Calculated properties

- fluorine-on-oxygen substitutional defect in InGaZnO4 (amorphous), at an O site originally bonded to Ga at 1.93 Å, Zn at 1.95 Å, Ga at 1.97 Å, Fermi level at the conduction band minimum, against ½F2 and ½O2: DFT-r2SCAN (remark: a learned potential made the glass; not checked against measurements; one site in one model) defect formation energy, q = +1 -1.84 eV
- Mo(cyclo[CCHCHCHCH])Cp adsorbed on Mo(321): rev-vdW-DF2 (remark: this method missed its lab check) ΔEf (vs. Mo(s), CH4(g), H2(g)) 7.54 eV
- adsorbed CH2CH on Rh(111) with preadsorbed C at 4.0 atoms/nm², 1.01 nm² cell: r2SCAN+rVV10//rev-vdW-DF2 (remark: the same calculation in rev-vdW-DF2 missed its lab check on clean surfaces; the slab's lower magnetic state isn't used) E_form using CH4 gas and H2 gas as references 1.95 eV, change in adsorption energy relative to the clean surface (positive = weaker binding) 0.36 eV
- adsorbed Ru(CH2CHCH2) on Ru(0001): rev-vdW-DF2 (remark: this method missed its lab check) ΔEf (vs. Ru(s), CH4(g), H2(g)) 3.03 eV